hexagonal GaN (gallium mononitride) [P6_3mc], recoiling Ga atom, wurtzite, coordinated by 4 N, 192-atom supercell at 0 K, recoil direction about 3° from [11-20] and 33° from the direction to a bonded neighbor, impact parameter 0.2 Å with the Ga atom 3.2 Å ahead, single trajectory at a recoil energy of 74 eV | r²SCAN molecular dynamics (remark: the pseudopotentials are a few % off in the closest collision) | recoil atom kinetic energy after 5.51 fs 65.95 eV | recoil atom kinetic energy after 7.94 fs 58.43 eV | recoil atom kinetic energy after 11.37 fs 48.97 eV | recoil atom kinetic energy after 17.04 fs 21.61 eV | recoil atom kinetic energy after 25.77 fs 3.94 eV | recoil atom kinetic energy after 38.92 fs 2.72 eV